First-principles data

Crystal, Space group, System, Functional, Remark, Result
c-indium oxide, -, "nearest-neighbor H_i–O_i pair, net spin 1 μB at charge +2 and 0 μB at charge +1, in a metastable form at charge +1", HSE06 + one-dimensional multiphonon theory, "the pair isn't bound at some charges; the host also self-traps holes; from an extrapolated curve; the repulsion is overstated; such values missed their lab check badly, and real capture can be far faster", "σp (direct multiphonon, 300 K, q = +1) 3.1e-21 cm²; σp (direct multiphonon, 150 K, q = +1) 3.2e-23 cm²; σp (direct multiphonon, 450 K, q = +1) 2.8e-20 cm²; direct multiphonon rate coefficient for hole capture at T = 300 K into the defect with initial charge q = +1 1.6e-14 cm³/s; Ea(σp) near 300 K, q = +1 before capture 0.15 eV"
"bare, unpassivated (-111) surface of the monoclinic polymorph of HfO2", -, "Ta atom (in C8H24N4Ta; bonded to 4 N, and to 2 O of the surface) of the adsorbed product of the step Ta(NMe2)5 → Ta(NMe2)4* + NMe2*, coverage 0.76 per nm²", r2SCAN on r2SCAN+rVV10 geometries, "the product may have lower forms; less sure, as electrons probably drifted into a level that the hole pulls down", "Ta Bader charge (core-hole state, incl. hole charge) 2.43 e; increase in the adsorbate's Bader electron population with the core hole (an overestimate of the charge transfer) 0.40"
orthorhombic (Pca2_1) Hf0.5Zr0.5O2(001) ferroelectric capacitor with O-terminated RuO2(100) electrodes at zero bias, -, "8 cation planes thick, ordered alloy, rutile RuO2 strained to fit the film, abrupt single-domain model, polarization counted from cubic fluorite, with 1/2 O removed and 1/2 F added for each outermost cation at its top interface", RPBE on r2SCAN+rVV10 geometries, not checked against measurements; an electrode reconstructed; sensitive to spin, difference in electron barrier height averaged over both contacts (upward minus downward polarisation) 0.30 eV
a-InGaZnO (In:Ga:Zn = 1:4:1), -, "O atom (neighbours Ga at 1.83 Å (which has 4 O), Ga at 1.89 Å (4 O), Ga at 1.92 Å (4 O); 2.22 Å from the defect) at an O vacancy (charge +2; the missing O was bonded to 3 Ga; nearest metals Ga at 2.0 Å, Ga at 2.1 Å, Ga at 2.2 Å, Ga at 2.9 Å and Ga at 3.5 Å)", LAK with a full core hole on r2SCAN geometries, such values missed their lab check; a learned potential made the glass; includes a lasting rearrangement of the glass, oxygen K-edge absorption threshold shift ΔE relative to the same atom in the absence of the defect 0.05 eV; O K-edge NEXAFS centroid shift referenced to the same atom without the defect 0.00 eV
a-InGaZnO (In:Ga:Zn = 2:1:3), -, "Zn atom (bonded to 4 O; 2.92 Å from the defect) at an O vacancy with two H 3.6 and 3.9 Å away (charge +2; as one H on metal and a hydroxyl; the missing O was bonded to 1 In and 3 Zn; the metals nearest to the vacant site are Zn at 1.7 Å, Zn at 2.2 Å, Zn at 2.2 Å, In at 2.5 Å and Zn at 3.0 Å)", HSE06 on r2SCAN geometries, such values missed their lab check; a learned potential made the glass, C_Q(⁶⁷Zn) -18.4 MHz
corundum (alumina), -, "Re_Al defect, net spin 0 μB at charge +4 and 1 μB at charge +3", HISS + one-dimensional multiphonon theory with HSE06 coupling, "an unsure charge correction; the repulsion is overstated; such values missed their lab check badly, and real capture can be far faster", "σp (direct multiphonon, 300 K, q = +3) 1.6e-24 cm²"
gaseous As(SiMe3)Cl2, -, name: dichloro(trimethylsilyl)arsine, binary-encounter-Bethe (BEB) theory on G0W0 levels//ωB97X-D3(BJ), this method missed its lab check, maximum of the total ionization cross section σ_ion(E) for electron collisions 24.2 Å²
α-cristobalite SiO2(101) surface with 4.9 single silanol groups per nm², -, "band of the torsion of OH bonded to Sn (one mode per cell) at the reacting site before the step Sn-O-H* + HfCl4 → Sn-O-HfCl3* + HCl (earlier: SnCl4 binds at O-H and loses Cl as HCl, then H2O replaces the grafted group's Cl with OH, releasing HCl (three times)), 1.6 nm² cell", PBEsol, "not checked against measurements; less sure, as it couples to atoms that were held; rough, from few k-points", "integrated IR absorption intensity per cell, summed over both in-plane polarisations 10 km/mol"
beta-silicon nitride, -, "nearest-neighbor B_Si–V_N pair, on the N site with 3 Si neighbours at a mean 1.73 Å, net spin 1 μB at charge +1 and 0 μB at charge 0", HISS + one-dimensional multiphonon theory with HSE06 coupling, "one charge is never the lowest (negative U); such values missed their lab check badly, and real capture can be far faster", "σp (direct multiphonon, 300 K, q = 0) 4.6e-16 cm²"
Zr(CH3C(CH2)CH3)F3 adsorbed on Al-terminated D023-ZrAl3(110), -, -, rev-vdW-DF2, -, largest Zr-F bond length inside the adsorbate 2.16 angstrom
amorphous ZnSnO3, -, "reaction Sn-O + H2 → Sn-H + H-O of one molecule with one Sn-O bond, at one 1.96 Å bond picked for a low transition state, with the attacked Sn bonded to 5 O, and the leaving O to 2 Zn and 1 Sn at angles of 104° and 124° to the bond", PBE0-D3(BJ) on r2SCAN+rVV10 geometries, "barely checked against measurements; a learned potential made the glass; probably about 0.2 eV too low, to judge by coupled cluster on molecules; the search is unsure in glasses with a metal; reducing the cations instead may be far more favourable; the attacked bond doesn't fully break; the energy may include a settling of the glass; a higher saddle may lie on the way", TS energy (relative to the isolated molecule and bare glass) 1.24 eV
freestanding (110)-oriented monoclinic Hf0.5Zr0.5O2 (P21/c) thin film with a thickness of 8 cation layers, -, "Hf and Zr in alternate planes, with 3 NH3 taken up on each face per 38 Å² cell", r2SCAN+rVV10, not checked against measurements; some molecules are loosely bound and turn easily; sensitive to the arrangement of H, "relaxation of the metal-layer spacing d_7,8 compared with the bulk crystal (first layer on the side with the higher vacuum energy level) -4.8 %"
decomposition CH2OH* → CH2* + OH* on θ-CuAl2(101) with Al/Cu termination, -, -, harmonic transition-state theory on rev-vdW-DF2, this method missed its lab check on barriers, "lg(k_fwd/s⁻¹) at 200 °C 7.6; lg(k_fwd/s⁻¹) at 300 °C 8.7; lg(k_fwd/s⁻¹) at 400 °C 9.5; log10 kb (s⁻¹ per site, unit coverages) at 300 °C -2.0"
amorphous In-Ga-Zn oxide (In:Ga:Zn = 10:1:1), -, "O atom (bonded to 3 In; 3.60 Å from the defect) at an O vacancy holding one H (charge +1; as H on metal; the missing O was bonded to 1 In, 1 Ga and 1 Zn; nearest metals Ga at 1.8 Å, Zn at 2.0 Å, In at 2.2 Å, In at 3.3 Å and In at 3.7 Å)", LAK on r2SCAN geometries, "such values missed their lab check; a learned potential made the glass; the structure isn't a minimum in HSE06; the sign means little, as η is near 1", ¹⁷O quadrupolar coupling constant C_Q 4.00 MHz
the reaction Al(N(CH3)2)3* → Al(N(CH3)2)2* + N(CH3)2* on Al/Ni-terminated NiAl(110) precovered with 21.9 Ni per nm², -, 1.64 nm² cell, harmonic transition-state theory on optB88-vdW//rev-vdW-DF2, "the same calculation in rev-vdW-DF2 missed its lab check on clean surfaces' barriers; the program warned about an electronic state; may be too fast, as any rise to the separated fragments isn't counted", lg(k_fwd/s⁻¹) at 200 °C 8.3; lg(k_fwd/s⁻¹) at 300 °C 9.2; lg(k_fwd/s⁻¹) at 400 °C 9.9; log10 of the reactive sticking coefficient at 300 °C 0.0
iridium oxide, "P42/mnm, no. 136", Ga_Ir defect, r²SCAN, not checked against measurements, solution energy of Ga relative to bulk Ga and bulk Ir -2.66 eV